{"compound": "OH-covered monoclinic HfO2(-111) (2.3 terminal OH nm⁻², 2.3 bridging OH nm⁻²)", "system": "band of the bend of OH bonded to two Hf (mixed with the Si-O stretch of O bonded to Hf and Si; the higher in wavenumber of 2 such; one mode per cell) at the reacting site after the step O-H* + SiMe3Cl → O-SiMe3* + HCl, cell area 1.3 nm²", "method": "r2SCAN+rVV10", "remark": "not checked against measurements; the product may have lower forms", "per-cell infrared absorption intensity for light polarized normal to the surface [km/mol]": 110}
{"compound": "SiO2 (amorphous, surface OH: 4.1 nm⁻²)", "system": "band of the torsion of OH bonded to Si (one mode per cell) at the reacting site before the step O-H* + O-MoOCl3* → (O)2MoOCl2* + HCl (earlier: MoOCl4 binds at O-H and loses Cl as HCl), cell area 1.5 nm²", "method": "DFT-PBEsol", "remark": "not checked against measurements; one small patch, and a learned potential made the glass; less sure, as it couples to atoms that were held; rough, from few k-points", "IR band intensity per simulation cell (sum over both field directions parallel to the surface) [km/mol]": 67}
{"compound": "H-passivated Ge(100)-2×1 surface made up of H–Ge–Ge–H dimers", "system": "band of the C-C stretch of CH3 bonded to C (mixed with the rock of CH3 bonded to C; N-C stretch of CH2 bonded to C and N; the lower in wavenumber of 2 such; 3 modes per cell) at the reacting site after the step Ge-H* + Hf(NEtMe)4 → Ge-Hf(NEtMe)3* + HNEtMe, cell area 1.3 nm²", "method": "DFT-PBEsol", "remark": "not checked against measurements; the product may have lower forms; rough, from few k-points", "IR band intensity per simulation cell (sum over both field directions parallel to the surface) [km/mol]": 100}
{"compound": "Si(110) covered with hydrogen except at the reacting site", "system": "band of the symmetric B-Cl stretch of Cl bonded to B (mixed with the motion of the slab's own bonds; Si-B stretch of B bonded to two Cl and Si; the lower in wavenumber of 2 such; one mode per cell) at the reacting site after the step BCl3(g) → BCl2* + Cl* (at two bonded surface atoms (bare Si and bare Si)), cell area 1.3 nm²", "method": "DFT-PBEsol", "remark": "not checked against measurements; the product may have lower forms; less sure, as it couples to atoms that were held; rough, from few k-points", "IR band intensity per simulation cell (sum over both field directions parallel to the surface) [km/mol]": 0.6}